Crystal & Space group & System & Theory & Remark & Result \\
\hline
GeLi$_3$ & Fm-3m & in the unit cell of Li$_3$Pb & PBEsol & - & average nearest-neighbour interatomic distance 2.872 angstrom; mean Ge-site bond distance (CN = 8) 2.872 angstrom \\
IO$_4$Rb & F-43m & at 6 GPa & PBE & doubtful & average nearest-neighbour interatomic distance 2.053 angstrom \\
ScYN2 & I41/amd & on the lattice of ScInN2 & PBEsol & - & average nearest-neighbour interatomic distance 2.217 angstrom; mean Y-site bond distance (CN = 6) 2.311 angstrom \\
AlRhRuTa & P4mm & in the unit cell of TaRuCoAl & PBEsol & - & average nearest-neighbour interatomic distance 2.588 angstrom; mean Rh-site bond distance (CN = 14) 2.784 angstrom \\
AsB$_4$N$_3$ & P-6m2 & in the unit cell of B$_4$N$_3$P & PBE+D3(BJ) & - & average nearest-neighbour interatomic distance 1.571 angstrom; mean As-site bond distance (CN = 3) 1.571 angstrom \\
SeTeZr & P-6m2 & +2% axial strain along [11-20] at fixed cross-section & PBE+D3(BJ) & - & average nearest-neighbour interatomic distance 2.809 angstrom; shortest Se–neighbor distance in the first coordination shell 2.731 angstrom; longest Se–neighbour distance in the first coordination sphere 2.743 angstrom \\
Ga$_2$In$_4$SSe$_5$ & - & nanosheet, strained -1.5% along both in-plane axes & PBEsol & - & average nearest-neighbour interatomic distance 2.497 angstrom; vertical distance between the top and bottom atoms 5.386 angstrom; shortest In–neighbor distance in the first coordination shell 2.517 angstrom; longest In–neighbour distance in the first coordination sphere 2.757 angstrom \\
GeSiO4 & Cc & -1.6% biaxial strain in the (001) plane & PBE & doubtful & average nearest-neighbour interatomic distance 1.662 angstrom; longest O–neighbour distance in the first coordination sphere 1.771 angstrom \\
germanium monosulfide (GeS) & - & nanosheet, strained +3% along both in-plane axes & PBE & - & average nearest-neighbour interatomic distance 2.417 angstrom; vertical distance between the top and bottom atoms 2.546 angstrom; shortest Ge–neighbor distance in the first coordination shell 2.417 angstrom; longest Ge–neighbour distance in the first coordination sphere 2.495 angstrom \\
HfSSe$_3$Sn & P3m1 & +2% (0001) biaxial strain, out-of-plane dimension fixed & r2SCAN+D3(BJ) & - & average nearest-neighbour interatomic distance 2.665 angstrom; shortest Hf–neighbor distance in the first coordination shell 2.678 angstrom; longest Hf–neighbour distance in the first coordination sphere 2.681 angstrom \\
MnFe2Co & R-3m & +2% uniaxial strain along [11-20], other dimensions held & PBE & doubtful & average nearest-neighbour interatomic distance 2.493 angstrom; shortest Co–neighbor distance in the first coordination shell 2.499 angstrom; longest Co–neighbour distance in the first coordination sphere 2.544 angstrom \\
GeSi & Cm & under +0.75% shear between [001] and [010] & PBEsol & - & average nearest-neighbour interatomic distance 2.391 angstrom; shortest Ge–neighbor distance in the first coordination shell 2.395 angstrom; longest Ge–neighbour distance in the first coordination sphere 2.453 angstrom \\
MgZn2O3 & Imm2 & +2.4% uniaxial strain along [001], other dimensions held & PBEsol & - & average nearest-neighbour interatomic distance 1.985 angstrom; shortest O–neighbor distance in the first coordination shell 1.978 angstrom; longest O–neighbour distance in the first coordination sphere 1.996 angstrom \\
MoSi$_8$TiZr$_2$ & P2 & +2% axial strain along [100] at fixed cross-section & PBE & - & average nearest-neighbour interatomic distance 2.585 angstrom; shortest Si–neighbor distance in the first coordination shell 2.534 angstrom; longest Si–neighbour distance in the first coordination sphere 2.970 angstrom \\
Sn4S2SeTe & Pm & on the lattice of Ge4S2SeTe & r2SCAN+rVV10 & - & average nearest-neighbour interatomic distance 2.638 angstrom; Sn-site bond distance averaged over the first neighbor shell 2.638 angstrom \\
YBa2Cu3O7 & Pmmm & +1.5% shear strain between [010] and [100] & r2SCAN & - & average nearest-neighbour interatomic distance 2.069 angstrom; shortest Cu–neighbor distance in the first coordination shell 1.851 angstrom; longest Cu–neighbour distance in the first coordination sphere 2.274 angstrom \\
Cd$_2$PbSSe$_2$ & I-4m2 & in the unit cell of Cd$_2$HgSSe$_2$ & PBE & - & average nearest-neighbour interatomic distance 2.602 angstrom; mean Pb-site bond distance (CN = 4) 2.867 angstrom \\
Ga4Se3S & - & sheet, -0.5% biaxial strain in its plane & PBEsol & - & average nearest-neighbour interatomic distance 2.403 angstrom; vertical distance between the top and bottom atoms 4.880 angstrom; shortest S–neighbor distance in the first coordination shell 2.357 angstrom; longest S–neighbour distance in the first coordination sphere 2.357 angstrom \\
MgZn3S4 & P3m1 & +3% biaxial strain in the (0001) plane, other dimensions held & PBEsol & - & average nearest-neighbour interatomic distance 2.369 angstrom; shortest S–neighbor distance in the first coordination shell 2.348 angstrom; longest S–neighbour distance in the first coordination sphere 2.492 angstrom \\
Br$_2$CsISn & Amm2 & +2% axial strain along [001] at fixed cross-section & PBEsol & - & average nearest-neighbour interatomic distance 3.172 angstrom; shortest Cs–neighbor distance in the first coordination shell 4.067 angstrom; longest Cs–neighbour distance in the first coordination sphere 4.250 angstrom \\
CGe$_3$PbSi$_3$ & Pmm2 & in the unit cell of SnSi$_3$CGe$_3$ & PBEsol & - & average nearest-neighbour interatomic distance 2.208 angstrom; mean Pb-site bond distance (CN = 4) 2.666 angstrom \\
Al3As2Sb & Imm2 & +2% uniaxial strain along [010], other dimensions held & PBEsol & - & average nearest-neighbour interatomic distance 2.512 angstrom; shortest As–neighbor distance in the first coordination shell 2.486 angstrom; longest As–neighbour distance in the first coordination sphere 2.497 angstrom \\
Ba2FeNbO6 & P4/mmm & -3% biaxial strain in the (110) plane, other dimensions held & PBEsol & not the ground state & average nearest-neighbour interatomic distance 2.109 angstrom; shortest O–neighbor distance in the first coordination shell 1.952 angstrom; longest O–neighbour distance in the first coordination sphere 2.054 angstrom \\
GaLuO$_3$ & C2/m & in the unit cell of InGaO$_3$ & PBE & - & average nearest-neighbour interatomic distance 1.996 angstrom; mean Lu-site bond distance (CN = 6) 2.215 angstrom \\
yttrium niobate (YNbO$_4$) & P2$_1$ & +2.25% axial strain along [001] at fixed cross-section & PBEsol & - & average nearest-neighbour interatomic distance 2.014 angstrom; shortest Nb–neighbor distance in the first coordination shell 1.903 angstrom; longest Nb–neighbour distance in the first coordination sphere 2.202 angstrom \\
C$_3$Hf$_8$N$_3$ & C2/m & +2% (001) biaxial strain, out-of-plane dimension fixed & r2SCAN & - & average nearest-neighbour interatomic distance 2.252 angstrom; shortest Hf–neighbor distance in the first coordination shell 2.207 angstrom; longest Hf–neighbour distance in the first coordination sphere 2.363 angstrom \\
tetragonal YOCl & P4/nmm & on the lattice of PrOCl & PBEsol & - & average nearest-neighbour interatomic distance 2.554 angstrom; mean Y-site bond distance (CN = 4) 2.261 angstrom \\
gold(I) chloride (AuCl) & P6$_3$mc & - & PBEsol & doubtful & average nearest-neighbour interatomic distance 2.335 angstrom \\
Ge$_{11}$Sn$_5$ & Pmm2 & +1.5% (010) biaxial strain, out-of-plane dimension fixed & PBEsol & - & average nearest-neighbour interatomic distance 2.539 angstrom; shortest Sn–neighbor distance in the first coordination shell 2.653 angstrom; longest Sn–neighbour distance in the first coordination sphere 2.684 angstrom \\
tetragonal HfNbZrTiO8 & I-4, no. 82 & (001)-plane biaxial strain: +3.6%, cell clamped out of plane & PBE & - & average nearest-neighbour interatomic distance 1.990 angstrom; shortest O–neighbor distance in the first coordination shell 1.936 angstrom; longest O–neighbour distance in the first coordination sphere 2.321 angstrom \\
ScB5N6 & P-6m2 & on the lattice of AlB5N6 & PBE+D3(BJ) & - & average nearest-neighbour interatomic distance 1.526 angstrom; mean Sc-site bond distance (CN = 3) 1.526 angstrom \\
indium nitride (InN) & - & +1.5% (0001) biaxial strain, out-of-plane dimension fixed & PBEsol & - & average nearest-neighbour interatomic distance 2.176 angstrom; shortest N–neighbor distance in the first coordination shell 2.176 angstrom; longest N–neighbour distance in the first coordination sphere 2.179 angstrom \\